Computed values

At the r2SCAN with half a core hole level, a hydroxyl's O at interstitial H (charge +1) in a-InGaZnO4 (cooling rate 3 K/ps) (remark: such values missed their lab check; a learned potential made the glass; some sites include a lasting rearrangement of the glass) shows a mean O K-edge XAS centroid shift for the 4 sites bonded to 1 In and 1 Ga, relative to the same atom in the defect-free structure of 1.76 eV, a mean O K-edge center-of-mass shift with respect to the defect-free structure at the same site, 3 sites bonded to 1 In, 1 Ga and 1 Zn of 1.24 eV, a mean O K-edge XAS centroid shift for the 3 sites bonded to 1 In and 1 Zn, relative to the same atom in the defect-free structure of 1.22 eV and a mean O K-edge XAS centroid shift for the 4 sites bonded to 1 In and 2 Zn, relative to the same atom in the defect-free structure of 1.34 eV.